Simulation summary

r2SCAN+rVV10 gives the reaction HfI4 → HfI3* + I* at a full inhibitor layer of butanethiol (bound by BuSH → C4H9S* + ½ H2; 6.1 per nm²) on bare W(110) (1.48 nm² cell) (remark: not checked against measurements; from a constrained structure, not a true saddle; the inhibitors move aside, over an unknown barrier) a TS energy relative to separated reactants of 3.54 eV, an activation barrier from the adsorbed state of 3.98 eV and an increase in TS energy caused by the inhibitor, relative to the uninhibited surface, each at its best site of 8.74 eV.
transition-state theory on r2SCAN+rVV10 predicts that the reaction [C7H5O2]* + HfCl4 → Cl* + [C7H5O2]HfCl3* at a full inhibitor layer of benzoic acid (bound by PhCOOH + OH* → C7H5O2* + H2O; 5.0 per nm²), less one molecule per cell, on OH-terminated amorphous HfO₂ (6.7 OH nm⁻²) (1.19 nm² cell, gas at 10 Pa) (remark: not checked against measurements; an unconfirmed saddle; one patch of a glass that a learned potential made; with estimated vibrations) has a log10 of the frequency factor for reaction of the adsorbed molecule in s⁻¹ at 250 °C of 12.1 and a log10(k/s⁻¹) from the adsorbed state at 250 °C of 8.0.
r2SCAN+rVV10 gives the reaction LaCp3 → C15H14La* + H* (by C-H scission, on the surface's metal atoms; LaCp3 = tris(cyclopentadienyl)lanthanum) at a full inhibitor layer of aniline (bound by aniline → C6H6N* + ½ H2; 4.5 per nm²), less one molecule per cell, on bare TiN(100) (1.78 nm² cell) a TS bond length of the reacting C–H pair of 1.43 Å, a TS bond length of the reacting H–Ti pair of 2.59 Å and a TS bond length of the reacting C–Ti pair of 2.22 Å.
transition-state theory on r2SCAN+rVV10 gives the reaction Ru(EtCp)2 → RuC14H17* + H* (Ru(EtCp)2 = bis(ethylcyclopentadienyl)ruthenium) at a full inhibitor layer of butanethiol (bound by BuSH → C4H9S* + H*; 0.7 per nm²) on amorphous SiO₂ after drying, with exposed, strained Si and a free OH coverage of 1.4 per nm² (1.45 nm² cell, gas at 10 Pa) (remark: not checked against measurements; from a constrained structure, not a true saddle; one patch of a glass that a learned potential made; the slab has a lower form; with estimated vibrations) an Arrhenius parameter Ea for the rate constant from the adsorbed state at 250 °C of 2.04 eV, a log10 of the frequency factor for reaction of the adsorbed molecule in s⁻¹ at 250 °C of 11.1, a log10(k/s⁻¹) from the adsorbed state at 250 °C of -8.6, a lg(k_rev/s⁻¹), T = 250 °C of 2.9 and a log₁₀ of the forward reaction rate per surface site (s⁻¹) at 250 °C, back reaction ignored of -14.3.
transition-state theory on optB88-vdW//r2SCAN+rVV10 gives the reaction [C5H7O2]* + MoF6 → F* + [C5H7O2]MoF5* at a full inhibitor layer of acetylacetone (enol) (bound by Hacac → C5H7O2* + ½ H2; 3.3 per nm²) on pristine Mo(110) (1.54 nm² cell, gas at 10 Pa) (remark: not checked against measurements; each molecule is taken to wait as the bound ion; the adsorbed precursor is ionized, so this holds only at about one per cell; with estimated vibrations) a log10(k/s⁻¹) from the adsorbed state at 400 °C of -9.3.
r2SCAN+rVV10 predicts that the reaction Ru(chd)(CO)3 → Ru(chd)(CO)2* + CO* (Ru(chd)(CO)3 = tricarbonyl(1,3-cyclohexadiene)ruthenium) at a full inhibitor layer of butanethiol (bound by BuSH → C4H9S* + ½ H2; 6.1 per nm²), less one molecule per cell, on pristine Cu(111) (1.48 nm² cell) has a Bader partial charge on the reacting Cu atom in the transition-state structure of 0.13 e, a Bader partial charge on the reacting Ru atom in the transition-state structure of 0.66 e and a Bader partial charge on the reacting C atom in the transition-state structure of 0.67 e.
transition-state theory on rev-vdW-DF2//r2SCAN+rVV10 gives the reaction [C6H5N]H* + MoO2Cl2 → [C6H5N]MoOCl2(OH)* at a full inhibitor layer of aniline (bound by aniline → C6H6N* + ½ H2; 3.3 per nm²) on bare Ru(10-10) (0.92 nm² cell, gas at 10 Pa) (remark: not checked against measurements; an unconfirmed saddle; its electronic state is in doubt; r2SCAN+rVV10's magnetism here may be an artefact; with estimated vibrations) a log10(k/s⁻¹) from the adsorbed state at 400 °C of 4.2.
r2SCAN+rVV10 gives the reaction [C2H5O]* + MoO2Cl2 → Cl* + [C2H5O]MoO2Cl at a full inhibitor layer of ethanol (bound by EtOH + OH* → C2H5O* + H2O; 3.4 per nm²) on Mo native oxide, modeled as a-MoO₃ with 4.1 OH/nm² (1.46 nm² cell) (remark: not checked against measurements; a structure isn't fully relaxed; from a constrained structure, not a true saddle; one patch of a glass that a learned potential made) a TS energy relative to separated reactants of -0.43 eV and an activation barrier from the adsorbed state of 0.42 eV.
r2SCAN+rVV10 predicts that pyridine adsorbed on distorted cubic TaN(100), bare (1.54 nm² cell) (remark: a structure isn't fully relaxed; the ideal slab's distortion is peculiar to this cell) has an adsorption-induced change in cell dipole moment, positive with the positive end outward of -0.03 e Å, a ΔΦ of 0.00 eV, a zero-point energy (ZPE) contribution to the adsorption energy of -0.02 eV and a harmonic adsorption entropy at 250 °C and 1 bar of -198 J/(mol K).